We ran HSE06 on an oxygen vacancy (V_O) in rhombohedral lanthanum aluminate (space group #167) (most stable geometry for each charge state) (remark: rough, as the host's stress is far from linear; not checked against measurements) and found that its ∂(ε(+1/0) − E_VBM)/∂P is -4 meV/GPa and its rate of change with pressure of EC − ET for the (+1/0) level is -6 meV/GPa. We ran HSE06 on the carbon-vacancy pair (C_O–V_O) in ferroelectric orthorhombic hafnium oxide (most stable geometry for each charge state) (remark: an unsure charge correction; its two charges lie on unlike sites or axes; not checked against measurements) and found that its ∂(ε(-2/-4) − E_VBM)/∂P is 17 meV/GPa and its rate of change with pressure of EC − ET for the (-2/-4) level is -8 meV/GPa. We ran r²SCAN on F on O's site next to a vacancy of Si in alpha-quartz SiO2 (space group P3221) (in its lowest form at each charge) (remark: depends on the cell's size; not checked against measurements) and found that its ∂(ε(0/-1) − E_VBM)/∂P is 1 meV/GPa and its rate of change with pressure of EC − ET for the (0/-1) level is 92 meV/GPa. When osmium replacing indium (Os_In) in bixbyite indium oxide (most stable geometry for each charge state) is calculated with HSE06 (remark: an unsure charge correction; its two charges lie on unlike sites or axes; not checked against measurements), the ∂(ε(+3/+2) − E_VBM)/∂P is -24 meV/GPa and the rate of change with pressure of EC − ET for the (+3/+2) level is 61 meV/GPa. We ran HSE06 on the carbon-carbon pair (C_Al–C_Al) in alpha-alumina (space group #167) (most stable geometry for each charge state) (remark: an unsure charge correction; not checked against measurements) and found that its ∂(ε(+4/+3) − E_VBM)/∂P is -18 meV/GPa and its rate of change with pressure of EC − ET for the (+4/+3) level is 69 meV/GPa. We ran HSE06 on a vacancy of In in InGaZnO4 (space group P2/m) (with its cations ordered, in its lowest form at each charge) (remark: an unsure charge correction; not checked against measurements) and found that its ∂(ε(-2/-3) − E_VBM)/∂P is -2 meV/GPa and its rate of change with pressure of EC − ET for the (-2/-3) level is 25 meV/GPa.